Computed values

1. GaP, carbon at the gallium position (CGa): DD-RSH-CAM closest carbon–phosphorus distance, charge state +1 1.99 Å, magnitude of the C displacement from its lattice site for defect charge +1 0.02 Å, closest carbon–phosphorus distance, charge state 0 1.87 Å, magnitude of the C displacement from its lattice site for defect charge 0 0.43 Å, closest carbon–phosphorus distance, charge state -1 1.82 Å, magnitude of the C displacement from its lattice site for defect charge -1 0.87 Å